Task: estimate the HSE06 + transition-state theory with a kT/h prefactor result for an ordinary near-interfacial Si–Si bond in a SiO$_2$-on-Si$_{0.75}$Ge$_{0.25}$(001) stack (Si$_{0.75}$Ge$_{0.25}$ strained to a$_∥$ = a_Si) (1.6 Å into the Si0.75Ge0.25 from interface 1, total charge 0, reaction: Si-Si + H2S → Si-SH + H-Si) (remark: one path at one site in one model; an end point may not be fully relaxed; more than one step, with one saddle converged; the products have a lower arrangement; not checked against measurements).
Answer: decadic logarithm of the ZPVE-corrected rate constant of the reverse reaction in s⁻¹ at 125 °C -0.5 and decadic logarithm of the ZPVE-corrected rate constant of the reverse reaction in s⁻¹ at 400 °C 5.2

Q: What does LC-ωPBE + transition-state theory with a kT/h prefactor give for Si dangling bond back-bonded to two Si and one O near the SiO$_2$/Si(001) interface (1.2 Å into the Si from interface 1, total charge 0, reaction: Si• + NH3 → Si-NH2 + H) (remark: one path at one site in one model; the bonds that change differ from those named; the released atom ends up bonded, not free; only one step of a longer route, starting from an intermediate; the products have a lower arrangement; not checked against measurements)?
A: The decadic logarithm of the ZPVE-corrected rate constant of the reverse reaction in s⁻¹ at 125 °C is 6.8 and the decadic logarithm of the ZPVE-corrected rate constant of the reverse reaction in s⁻¹ at 400 °C is 9.6.